Compound  Space group  Functional  Volume [Å³ per atom]
InAl₂GaPAs₃  Pm  PET-OMAD-S (machine-learned potential)  23.4